Simulation summary

Task: estimate the ωB97M-V//ωB97X-D3(BJ) result for the gas-phase atomization of InF to In + F (remark: not checked against measurements).
Answer: bond dissociation energy at 0 K 5.35 eV

Q: What does r2SCAN+rVV10 give for the reaction O-H* + HfCp(NMe2)3 → O-Hf(C5H5)(NMe2)2* + HNMe2 (HfCp(NMe2)3 = (cyclopentadienyl)tris(dimethylamido)hafnium) on a-HfO2 (6.7 OH/nm²) (1.19 nm² cell) (remark: this method missed its lab check on barriers; a lower path may exist; one patch of a glass that a learned potential made)?
A: The transition-state energy (relative to the separated reactants) is -1.73 eV.

Task: estimate the optB88-vdW//r2SCAN+rVV10 result for the reaction Mo(cht)(CO)3 → Mo(cht)(CO)2* + CO (Mo(cht)(CO)3 = tricarbonyl(cycloheptatriene)molybdenum) at a full inhibitor layer of acetylacetone (enol) (bound by Hacac + NH2* → C5H7O2* + NH3; 3.4 per nm²), less one molecule per cell, on a-Si3N4 with an areal density of 4.3 per nm² for NH2 and 4.3 per nm² for NH (1.16 nm² cell) (remark: not checked against measurements; its edge-sharing tetrahedra may be unusually reactive; one patch of a glass that a learned potential made; the separated products may be too high; the slab has a lower form).
Answer: reaction energy (from the separated reactants to the separated products) 1.61 eV

Task: estimate the r2SCAN+rVV10 result for a Ga atom (bonded to 3 C, and to O of the surface) of intact adsorbed GaEt3 on O-covered Ir(111) (0.25 ML, fcc sites, 2×2) (coverage 0.98 per nm²) (remark: at best metastable, as a reacted form is lower).
Answer: bond length Ga-C 2.00 Å, bond length Ga-O (to the surface) 2.05 Å and height above the adsorbate-free surface's top heavy atom 2.1 Å

Q: What does r²SCAN give for an O atom (bonded to 1 In and 2 Ga; 3.50 Å from the defect) at interstitial H (charge -1; as H on metal; nearest metals Ga at 1.7 Å, Zn at 1.7 Å, In at 3.0 Å, Ga at 3.0 Å and In at 3.2 Å) in amorphous oxide with a metal composition of In:Ga:Zn = 2:2:1 (remark: such values missed their lab check; a learned potential made the glass; usually not the lowest form at this charge; includes a lasting rearrangement of the glass; the sign means little, as η is near 1)?
A: The quadrupole coupling C_Q of ¹⁷O is 4.16 MHz and the field-gradient asymmetry η is 0.92.

Q: What does CCSD(T)//PBE0-D3(BJ) give for the gas-phase reaction [Mg(nPr)2]2 → 2 Mg(nPr)2 (remark: not checked against measurements)?
A: The dissociation enthalpy at 298 K is 121.8 kJ/mol.

Task: estimate the DLPNO-CCSD(T)/CBS//B3LYP-D4 plus ωB97M-V/SMD solvation result for HF attack on cyclic SiF2O(SiH2O) (a molecular model of strained SiO2) in aqueous solution with cleavage of the Si–O bond at SiF2-O (3 further explicit waters, etchant at 1 mol/L, associative path) (remark: this method missed its lab check).
Answer: Gibbs energy of the product complex relative to the separated reactants (25 °C) -97.1 kJ/mol

Task: estimate the RPBE-D3//r2SCAN+rVV10 result for SiH4 adsorbed on amorphous Al2O3 with 7.2 F per nm² (coverage 0.90 per nm², intact) (remark: not checked against measurements; one small patch, and a learned potential made the glass; the surface is metastable, as it has a lower form).
Answer: adsorption energy (negative if bound) -0.39 eV